Calculated properties

When aqueous Si–Si hydrolysis of the silicon model cluster Si(OH)₃–SiH₃ (model with 4 extra explicit waters, reacting associatively in pure water) is calculated with ωB97M-V/SMD//B3LYP-D4 (remark: this method missed its lab check; in ωB97M-V/SMD it lies below a neighboring minimum, so is no barrier from that side), the Gibbs energy of the first transition state relative to the separated reactants (Si-O forms, 25 °C) is 52.2 kJ/mol.
We ran DD-PBE0 on HSE06 geometries on the V_Ga-Hf_In complex in indium gallium zinc oxide (InGaZnO₄) (P2/m) (Ga and Zn ordered in rows, charge -1, spin 1/2, on the In site with 6 O at a mean 2.19 Å, about C1 symmetry, nucleus: O with 2 Ga at 1.89 to 1.91 Å and 1 Zn at 2.00 Å, 2.59 Å from the atom with the most spin) and found that its isotropic ¹⁷O hyperfine coupling a is -7.19 MHz, its axial ¹⁷O hyperfine coupling b (A∥ = a + 2b) is -6.89 MHz, its quadrupole coupling eQVzz/h of ¹⁷O is 5.00 MHz and its net spin on the atom (in its Voronoi cell) is 0.035 electrons.
We ran optB88-vdW//rev-vdW-DF2 on CHC(ads) on δ-Ni₂Si(100), Ni termination, axes chosen so that b < a < c (surface cell area 1.05 nm²) (remark: not checked against measurements; the surface itself rearranges; at best metastable in rev-vdW-DF2) and found that its mean formation energy per adsorbate (11.5 per nm², against CH4(g) and H2(g)) is 4.11 eV.
We ran PBE0-D3(BJ)/SMD//B3LYP-D4 with no outer waters and a literature proton hydration energy on the formation of the [Zn(C₆H₅O₇)(H₂O)₃]⁻ anion by H⁺ release from aqueous [Zn(C₆H₆O₇)(H₂O)₃] (ligand, in any protonation state: citrate) (remark: the same calculation in ωB97M-V/SMD missed its lab check; the method's mean absolute error on like measurements is 4.1 log units) and found that its pKa at 25 °C is 3.6.
When a layer of N adatoms on Si-terminated IrSi (011) (axes b < a < c) (surface cell area 1.57 nm²) is calculated with rev-vdW-DF2 (remark: the surface itself rearranges; the thin slab's top layer has slid), the work function (10.8 per nm²) is 5.53 eV and the mean Bader charge per adsorbate (10.8 per nm²) is -1.72 e.
When an isolated pair of neutral Cs and W atoms (lowest electronic state found, relative to the separate atoms) is calculated with scalar-relativistic LDA (remark: not checked against measurements), the interaction energy (0.9 Å apart) is 495.3 eV, the interaction energy (1 Å apart) is 316.1 eV and the interaction energy (1.1 Å apart) is 204.9 eV.
We ran r2SCAN on HSE06 geometries on the N_O-N_O complex in quartz (silicon(IV) oxide) (P3₂21) (charge +1, spin 1/2, about C1 symmetry, nucleus: N with 1 N at 1.38 Å and 2 Si at 1.81 to 1.87 Å, part of the defect and with the most spin) and found that its quadrupole coupling eQVzz/h of ¹⁴N is 4.00 MHz and its net spin on the atom (in its Voronoi cell) is 0.452 electrons.
We ran DD-PBE0 on HSE06 geometries on the Zn_Si-Ge_Si complex in diamond cubic elemental silicon (Fd3̄m) (charge 0, spin 1, about Cs symmetry, nucleus: Ge with 3 Si at 2.37 to 2.40 Å and 1 Zn at 2.50 Å, part of the defect and with the most spin) (remark: the ground state is unsure; the isotropic part lacks core polarization) and found that its isotropic ⁷³Ge hyperfine coupling a is -14.5 MHz and its axial ⁷³Ge hyperfine coupling b (A∥ = a + 2b) is -6.22 MHz.
We ran RPBE on a single Cu adatom at a B-type step on Cu(111) with 50% Sb in the edge row, at every other site (remark: the same calculation in r2SCAN+rVV10 missed its lab check on barriers; the adatom is metastable, as it's lower once it enters or rearranges the surface; it may sink or react before it hops; the added element's arrangement is assumed) and found that its hopping barrier on the upper terrace is 0.084 eV, its hopping barrier along the step's foot is 0.261 eV, its barrier for descending the step by a hop, from its upper edge is 1.096 eV, its Ehrlich-Schwoebel barrier by a hop (descent saddle less terrace saddle) is 1.012 eV, its barrier for descending the step by exchange, from its upper edge is 0.285 eV and its Ehrlich-Schwoebel barrier by exchange (descent saddle less terrace saddle) is 0.201 eV.
We ran r2SCAN (VASP) on C on P's site at the intrinsic stacking fault on (111) in gallium monophosphide (GaP) (F4̄3m) (charge state -1) and found that its Bader charge of C (on the site nearest the fault plane) is -1.3 e, its shortest C-Ga distance (on the site nearest the fault plane) is 2.038 Å, its displacement of C off its site (on the site nearest the fault plane) is 0.00 Å, its Bader charge of C (far from the fault) is -1.3 e, its shortest C-Ga distance (far from the fault) is 2.037 Å and its displacement of C off its site (far from the fault) is 0.00 Å.
When MoO₂F* → MoO₂* + F* on Mo(110) precovered with 16.9 Si/nm² (surface cell area 1.12 nm²) is calculated with rev-vdW-DF2 (remark: this method missed its lab check on clean surfaces' barriers; the barrier may be too high, as the path starts above the reactants' lowest state), the reverse activation barrier from the separately adsorbed products is 1.20 eV and the energy of the transition state less that on the clean surface, both relative to the gas is 2.15 eV.
When a Zr atom (bonded to 4 N, and to O and Ru of the surface) of intact adsorbed Zr(NMe2)4 on 0.25 ML O(hcp)/Ru(0001)-(2×2) (surface concentration Γ = 0.99 nm⁻²) is calculated with RPBE ΔSCF on r2SCAN+rVV10 geometries (remark: not checked against measurements; less sure for a transition metal in a compound), the core-level Zr 3d5/2 binding-energy shift (relative to Zr bonded to 4 N in gaseous Zr(NMe2)4, after adding the adsorbate-free surface's work function) is 0.08 eV.
When the CoCl₂···SiH₄ precursor complex on the gas-phase silylation pathway to Co(SiH₃)Cl + HCl (quartet spin state) is calculated with ωB97M-V//ωB97X-D3(BJ) (remark: not checked against measurements), the enthalpy at 298 K relative to the separated reactants is -23.1 kJ/mol.
When the etch step *Zr + *OH + HF(g) + NH3(g) → *Zr-F + H2O(g) + NH3(g) (HF turning OH into H2O, with NH3 as the proton's relay) on monoclinic ZrO₂(1̄11) with 4.5 bridging OH nm⁻² (1.33 nm² surface cell) is calculated with ωB97M-V//r2SCAN+rVV10 (remark: not checked against measurements), the co-adsorption energy of both molecules before reaction (negative if bound) is -1.85 eV, the reaction energy (from the separated reactants to the separated products) is -0.47 eV, the reaction energy (from the separated reactants to the adsorbed products, before desorption) is -2.24 eV and the desorption energy of both gaseous products is 1.77 eV.
We ran DFT-r2SCAN on the Si_Al defect in khatyrkite (copper dialuminide) (remark: not checked against measurements) and found that its lowest principal value of the elastic dipole (positive if it expands the crystal) is -2.6 eV, its middle principal value of the elastic dipole (positive if it expands the crystal) is -1.8 eV and its highest principal value of the elastic dipole (positive if it expands the crystal) is 0.8 eV.
We ran r2SCAN+rVV10 on Sr₂TiO₄:La,Sc (RP structure, 2 La_Sr and 2 Sc_Ti per 4 f.u.) (lowest arrangement found, stress-free, space group Pc, the ideal Ruddlesden-Popper cell's axes a ≤ b) (remark: not checked against measurements; includes local shifts around the defects) and found that its mean polar displacement of Ti along a is 0.014 Å, its mean polar displacement of Ti along b is 0.014 Å, its mean polar displacement of Ti along c is 0.078 Å and its ionic polarization from formal charges is 5.8 μC/cm².
We ran PBE0-D3(BJ) on the gas-phase reaction PtCl2(tmeda) → PtCl(tmeda) + Cl (tmeda: tetramethylethylenediamine) and found that its Pt-Cl distance to the leaving ligand in the reactant is 2.276 Å, its total Wiberg-Mayer bond order to the leaving ligand is 0.56, its relaxed force constant of the bond that breaks is 218 N/m, its Bader charge on the leaving ligand in the reactant is -0.53 e and its electronic dissociation energy to unrelaxed fragments is 418 kJ/mol.
We ran ωB97X-D3(BJ) on gaseous SiI(OMe)⁺ (doublet, cation of: iodo(methoxo)silicon) and found that its Si-I distance is 2.348 Å, its Si-O distance is 1.559 Å and its I-Si-O angle is 119 degrees.
We ran DFT-r2SCAN on an O atom (bonded to 1 In, 2 Ga and 1 Zn; 3.80 Å from the defect) at an O vacancy (charge 0; the missing O was bonded to 1 In, 1 Ga and 1 Zn; nearest metals Ga at 1.6 Å, Zn at 1.8 Å, In at 2.0 Å, Zn at 3.4 Å and Ga at 3.5 Å) in amorphous In-Ga-Zn oxide (In:Ga:Zn = 1:2:1) (remark: not checked against measurements; a learned potential made the glass; with the core hole its sign may differ) and found that its initial-state O 1s binding-energy shift (relative to its element's mean in the defect-free film) is -0.19 eV and its initial-state O 1s binding-energy shift (relative to the same atom without the defect) is -0.10 eV.
When N on O's site in amorphous In-Ga-Zn oxide (In:Ga:Zn = 2:1:1) (at an O site originally bonded to Zn at 1.94 Å, In at 2.12 Å, In at 2.14 Å, In at 2.19 Å) is calculated with DD-PBE0 (remark: a learned potential made the glass; not checked against measurements, and a related check on crystals missed; one site in one model), the transition level below conduction band (+1/-1) is 1.25 eV and the transition level above valence band (+1/-1) is 1.91 eV.
We ran HSE06 ΔSCF on r2SCAN+rVV10 geometries on an O atom (bonded to C and Hf; accepting an H bond from O) of intact adsorbed Hf(OMe)4 on hydroxyl-covered monoclinic HfO₂(1̄11) with OH densities of 2.3 nm⁻² (terminal) and 2.3 nm⁻² (bridging) (surface concentration Γ = 0.76 nm⁻²) (remark: not checked against measurements; a bond of the surface opens) and found that its core-level O 1s binding-energy shift (relative to O bonded to C and Hf in gaseous Hf(OMe)4) is -0.89 eV.
When a free-standing (001) film of 6 cation layers cut from polar orthorhombic (Pca21) Hf0.5Zr0.5O2 (polar axis c, Hf and Zr in alternate planes, with 2 × (O added as a peroxide) on each face per 26 Å² cell, faces named by its polarization as cut) is calculated with PBEsol on r2SCAN+rVV10 geometries (remark: not checked against measurements), the energy of the crystal that it was cut from relative to the bulk monoclinic (P21/c) phase is 55.8 meV per cation.
When wurtzite AlN with Zn on 6.25% of the cation sites and Mo on 2.08% of the cation sites (stress-free, one quasi-random Al44Zn3MoN48 cell) is calculated with r2SCAN+rVV10, the static permittivity perpendicular to c (at fixed strain) is 8.39 and the static permittivity along c (at fixed strain) is 10.39.
When the etch step (*N)2(*NH)Ge(NH2) + HCl(g) → (*N)2(*NH)GeCl + NH3(g) (HCl replacing NH2; Ge in place of the reacting Si atom) on β-Si₃N₄(0001) surface with 6.0 NH₂ groups and 6.0 NH groups per nm² (1.50 nm² surface cell) is calculated with r2SCAN+rVV10 (remark: the saddle covers only a later part of the step; charges from the smooth valence density), the Bader charge of the reacting Ge atom at the transition state is 2.06 e, the Bader charge of the reacting N atom at the transition state is -1.30 e, the Bader charge of the reacting Cl atom at the transition state is -0.66 e and the Bader charge of the reacting H atom at the transition state is 0.46 e.